Computed values

Within HSE06, a 2D form of MoTe₂ is found to have a computed band gap of 1.53 eV.
trigonal ZrNbN₂ [P3̄m1] was studied in r²SCAN, where its computed band gap equals 0.00 eV.
Within GGA-PBEsol, trigonal ordered Ge₀.₂₅Si₀.₇₅O₂ [P3] is found to have a computed band gap of 4.70 eV.
trigonal ZnPbSSe [P3m1] was studied in HSE03, where its computed band gap equals 1.16 eV.